HSE12s+SOC predicts that the (010) Au1 Cl4 K5 surface in C2/m, #12 (t_film = 8.9 Å) has an ionization potential of 4.98 eV.
optB88-vdW gives a neutral Al vacancy (site 2 of 3) in CaAl3Ge in P1 (25-atom cell) an average DOS within approximately ±0.4 eV of the Fermi level of 0.403 states/eV per atom.
HSE gives Fr2PdH6 in Fm-3m a lattice parameter along the a axis of 9.204 Å, a density ρ of 4.758 g/cm³, a ⟨d_NN⟩ of 2.003 Å and a minimum distance between any two atoms of 1.626 Å.
r2SCAN+rVV10 predicts that a Ti_Co× center (next to 6 Co, 2 Ru, 2 Ti and 2 W) in Co3 Ru3 Ti1 W1 in P4mm, #99 (32-site supercell, all Δμ = 0 relative to the elemental phases) has a defect formation enthalpy ΔH_f of -0.20 eV.